DFT results

PBEsol gives Ge3SiO8 (Pmmm) (remark: without LO-TO splitting) a highest zone-center phonon of 859 cm⁻¹.
r²SCAN gives Ge₆SiC (R3m) (-1% strain applied along the [0001] axis) (remark: without LO-TO splitting) a highest zone-center phonon of 751 cm⁻¹.
HSE06 gives AlHf₄PC₂ (P6̄m2) (with the lattice vectors of Hf₄InPC₂) (remark: without LO-TO splitting) a highest zone-center phonon of 547 cm⁻¹.
r²SCAN predicts that TaPt₂Ag intermetallic (I4/mmm) (with the lattice vectors of HfPt₂Ag) (remark: without LO-TO splitting) has a highest zone-center phonon of 171 cm⁻¹.
HSE06 gives Ir2PdZn4 (I4/mmm) (remark: without LO-TO splitting) a highest zone-center phonon of 255 cm⁻¹.
rVV10 predicts that litharge (PbO) (uniaxially strained by +1.6% along [100], zero transverse strain) (remark: without LO-TO splitting) has a highest zone-center phonon of 375 cm⁻¹.
PET-MAD-S 1.6 (machine-learned potential) predicts that Sr6Ca2N4Se (R3m) (remark: without LO-TO splitting) has a highest zone-center phonon of 435 cm⁻¹.
SG4 gives titanium indium nitride (Ti₃InN) (Pm3̄m) (+1.5% strain applied along the [001] axis) (remark: without LO-TO splitting) a highest zone-center phonon of 616 cm⁻¹.